Calculated properties

crystal & system & theory & remark & infrared intensity (per cell, field normal to the surface) [km/mol] \\
\hline
Si(100)-(2×1), with one OH and one H on each dimer, and every OH on the same side of the row & band of the rock of CH3 bonded to C (mixed with the N-C stretch of CH2 bonded to C and N; the 2nd highest in wavenumber of 3 such; 3 modes per cell) at the reacting site after the step O-H* + Hf(NEtMe)4 → O-Hf(NEtMe)3* + HNEtMe, 1.2 nm² cell & GGA-PBEsol & not checked against measurements; the product may have lower forms & 30 \\
α-cristobalite SiO$_{2}$(101) with a single-silanol density of 4.9 nm⁻² & band of the Si-O stretch of OH bonded to Si (mixed with the bend of OH bonded to Si; one mode per cell) at the reacting site after the step Hf-O-H* + SiH3(NiPr2) → Hf-O-SiH3* + HNiPr2 (earlier: HfCl4 binds at O-H and loses Cl as HCl, then H2O replaces the grafted group's Cl with OH, releasing HCl (three times)), 1.6 nm² per periodic cell & GGA-PBEsol & not checked against measurements; the product may have lower forms & 160 \\
hydroxylated monoclinic HfO2(-111), with 2.3 terminal OH and 2.3 bridging OH per nm² & band of the O-H stretch of weakly hydrogen-bonded OH bonded to Hf (one mode per cell) at the reacting site after the step Mo(CO)6 → Mo(CO)5* + CO, 1.3 nm² cell & r2SCAN+rVV10 & not checked against measurements; the product may have lower forms & 9.1 \\
AlN(10-10), with one NH2 on each top Al and one H on each top N & band of the antisymmetric Al-N stretch of NH bonded to three Al (mixed with the skeletal bend at NH bonded to three Al; one mode per cell) at the reacting site after the step N-H* + Hf(NEtMe)4 → N-Hf(NEtMe)3* + HNEtMe, 0.9 nm² cell & r2SCAN+rVV10 & not checked against measurements; noisy force constants; the product may have lower forms & 5.1 \\